aqueous [Ce(C2HO4)(H2O)8]³⁺, capped square antiprismatic, singlet, ligand bound by 1 carboxyl O, protonated at carboxyl O; ligand, in any protonation state: oxalate
functional: ωB97M-V/SMD//B3LYP-D4 with no outer waters
WBI of the Ce–O bond to the ligand's carboxyl group: 0.89
lowest Ce–H2O bond order (Wiberg): 0.38
largest Wiberg index between cerium and any aqua ligand: 0.45